Computed values

r2SCAN+rVV10 gives the reaction Si-O + HBr → Si-Br + H-O of one molecule with one Si-O bond in Si4O5N2 (amorphous) (at one 1.64 Å bond picked for a low transition state and for a low product, with the attacked Si bonded to 3 O and 1 N, and the leaving O to 2 Si at an angle of 94° to the bond, at the transition state) (remark: a learned potential made the glass) a Bader charge on the attacked Si atom of 3.18 e, a leaving O Bader charge of -1.56 e, a QTAIM charge of the molecule's Br atom of -0.69 e and an atoms-in-molecules (AIM) net charge of the transferred hydrogen of 0.66 e.